A substitutional Pt impurity at the Zn site (Pt_Zn) in ordered Mg0.25Zn0.75Se (space group P-43m, no. 215) (an ordered alloy) was studied in r²SCAN, where its net atomic charge of Pt from Bader analysis, defect charge state 0 equals 0.09 e, its net atomic charge of Pt from Bader analysis, defect charge state -1 equals -0.19 e and its net atomic charge of Pt from Bader analysis, defect charge state -2 equals -0.50 e.

Pt in an interstitial position (Pt_i) in ordered In0.5Al0.5P (space group P-4m2, no. 115) was studied in r²SCAN, where its net atomic charge of Pt from Bader analysis, defect charge state +2 equals -0.78 e, its net atomic charge of Pt from Bader analysis, defect charge state +1 equals -0.82 e and its net atomic charge of Pt from Bader analysis, defect charge state 0 equals -0.84 e.